Computed values

Formula  Symmetry  System  Theory  Remark  Result
Ru2CoNiAl4  R-3m, no. 166  Al_{Co}[0], supercell of 32 atoms  DFT (PBE)  -  density of states within about 0.4 eV of the Fermi level 0.334 states/eV per atom
ordered MgAl0.5In0.5  P2/m, no. 10  V_{Al}[0], supercell of 32 atoms  DFT (PBEsol)  -  density of states within about 0.4 eV of the Fermi level 0.397 states/eV per atom
Ti7C3N4  R3m, no. 160  Zr_{Ti} (site 6 of 7), dopant: Zr, 4.76%  DFT-LDA  -  density of states within about 0.4 eV of the Fermi level 0.311 states/eV per atom
HfZrS2Te2  Pm, no. 6  V_{S}[0] (next to 2 Hf and 1 Zr), supercell of 24 atoms  DFT-LDA  -  density of states within about 0.4 eV of the Fermi level 0.425 states/eV per atom
MgSnAs2  R3m, no. 160  In_{Mg}, dopant: In, 14.3%  r²SCAN+D3(BJ)  doubtful  density of states within about 0.4 eV of the Fermi level 0.120 states/eV per atom
CuNiS2  P3m1, no. 156  Zn_{Ni} (site 3 of 3), on 1 of 9 sublattice sites  DFT (PBEsol)  -  density of states within about 0.4 eV of the Fermi level 0.486 states/eV per atom
MnP-type nickel monosilicide  Pnma, no. 62  -  r²SCAN+rVV10  -  density of states within about 0.4 eV of the Fermi level 0.256 states/eV per atom
Ga2AlN2As  P3m1, no. 156  Sn_{Al}, on 1 of 4 sublattice sites  DFT (PBE)  -  density of states within about 0.4 eV of the Fermi level 0.174 states/eV per atom
Ti5C2N3  C2/m, no. 12  V_{Ti}[0] (site 1 of 3), supercell of 30 atoms  DFT (PBEsol)  -  density of states within about 0.4 eV of the Fermi level 0.249 states/eV per atom
Si2CGe  Pmc21, no. 26  -  r²SCAN+SOC  -  density of states within about 0.4 eV of the Fermi level 0.070 states/eV per atom
Ni4AgCuSn2  R-3m, no. 166  V_{Cu}[0], supercell of 32 atoms  DFT (PBE)  -  density of states within about 0.4 eV of the Fermi level 0.560 states/eV per atom
vanadium(III) fluoride  R-3c, no. 167  -  DFT-LDA  -  density of states within about 0.4 eV of the Fermi level 0.667 states/eV per atom; spin polarisation near the Fermi level 99.97 %; largest spin moment on one atom 1.521 μB
Zr2NbC2N  P-3m1, no. 164  Ta_{Nb}, on 1 of 4 sublattice sites  DFT (r2SCAN)  -  density of states within about 0.4 eV of the Fermi level 0.252 states/eV per atom
PdTeSe  P3m1, no. 156  Br_{Te}, on 1 of 9 sublattice sites  DFT (PBEsol)  -  density of states within about 0.4 eV of the Fermi level 0.431 states/eV per atom
HfZr3C3N  R3m, no. 160  W_{Hf}, on 1 of 4 sublattice sites  DFT (PBEsol)  -  density of states within about 0.4 eV of the Fermi level 0.233 states/eV per atom
Ta4NbWCN5  Pm, no. 6  -  DFT (PBE)  -  density of states within about 0.4 eV of the Fermi level 0.146 states/eV per atom; energy of mixing from Ta4Nb2CN5 and Ta4W2CN5 in the Pm structure -37.36 meV/atom
V13Ni3  P4/mmm, no. 123  v_{Ni}[0] (site 2 of 3), supercell of 32 atoms  DFT (PBEsol)  -  density of states within about 0.4 eV of the Fermi level 1.214 states/eV per atom
HfTi4N5  C2/m  -  LAK  -  density of states within about 0.4 eV of the Fermi level 0.405 states/eV per atom
LiFeP  P4/nmm, no. 129  As_{P}, on 1 of 8 sublattice sites  DFT-LDA  doubtful  density of states within about 0.4 eV of the Fermi level 0.494 states/eV per atom
TiSnSe4  P-3m1, no. 164  V_{Sn}[0], supercell of 24 atoms  DFT-LDA  -  density of states within about 0.4 eV of the Fermi level 0.602 states/eV per atom
Hf2SSeTe2  P3m1, no. 156  I_{S}, on 1 of 4 sublattice sites  optB88-vdW  -  density of states within about 0.4 eV of the Fermi level 0.401 states/eV per atom
MoSi2-type AlAu2  I4/mmm  -  DFT (PBE)  -  density of states within about 0.4 eV of the Fermi level 0.280 states/eV per atom
ordered Zr0.5Ti0.5N  R-3m, no. 166  Pb_{Zr}, dopant: Pb, 25%  DFT (PBE)  -  density of states within about 0.4 eV of the Fermi level 0.412 states/eV per atom
Ir3RhAs4I4  -  atomically thin sheet  DFT (PBE)  -  density of states within about 0.4 eV of the Fermi level 0.601 states/eV per atom